compound & case & functional & result \\
\hline
1T-VTe$_2$ & -1.5% isotropic strain within the (0001) plane & LDA & DOS near E$_F$ (about ±0.2 eV) 0.838 states/eV per atom; Fermi velocity averaged over the Fermi surface 3.122 10⁵ m/s; largest atomic spin magnetic moment 0.000 μB; DOS spin polarization near E$_F$ -0.94 % \\
TiAl3-type InPd$_3$ & [100]–[001] shear strain: +2.4% & PBEsol & DOS near E$_F$ (about ±0.2 eV) 0.441 states/eV per atom; Fermi velocity averaged over the Fermi surface 5.904 10⁵ m/s; strain energy 2.530 meV/atom; shearing stress (τ) 2.130 GPa \\